LaScTiIr2 (I-4m2, tetragonal), Lu_Sc center, 1 of 5 replaced by DFT-PBEsol => D(E) averaged from about 0.4 eV below to about 0.4 eV above EF 0.887 states/eV per atom
MgYAu4Al2 (R-3m, rhombohedral), neutral V_Al center, 32-site supercell by AM05 => D(E) averaged from about 0.4 eV below to about 0.4 eV above EF 0.372 states/eV per atom
Sr2Au4InGa3 (P-4m2, tetragonal), neutral V_Ga center (4-fold site), 30-site supercell by DFT-PBEsol => D(E) averaged from about 0.4 eV below to about 0.4 eV above EF 0.462 states/eV per atom
Ca2Ag5Zn5 (Pmmm, orthorhombic), neutral V_Ca center (next to 6 Ag and 12 Zn), 24-site supercell by r2SCAN+rVV10 => D(E) averaged from about 0.4 eV below to about 0.4 eV above EF 0.403 states/eV per atom
Ti2IrGe2 (P4/mnc, tetragonal), neutral H_i center, 40-site supercell by DFT (LDA) => D(E) averaged from about 0.4 eV below to about 0.4 eV above EF 0.681 states/eV per atom
delta′-NbN, W_Nb center, 1 of 18 replaced by DFT-r2SCAN => D(E) averaged from about 0.4 eV below to about 0.4 eV above EF 0.155 states/eV per atom
SrMgIn3 (I-4m2, tetragonal), Pb_In center (5-fold site), 1 of 15 replaced by DFT-PBEsol => D(E) averaged from about 0.4 eV below to about 0.4 eV above EF 0.317 states/eV per atom
Nb2Al3Pt3 (Pmmn, orthorhombic) by DFT-r2SCAN => D(E) averaged from about 0.4 eV below to about 0.4 eV above EF 0.607 states/eV per atom, G_Hill 80.29 GPa, Young's modulus E in the Hill approximation 210.5 GPa, VRH Poisson's ratio 0.311, longitudinal wave velocity of the polycrystalline aggregate 5.097 km s⁻¹, transverse sound velocity vt of the polycrystalline aggregate 2.669 km s⁻¹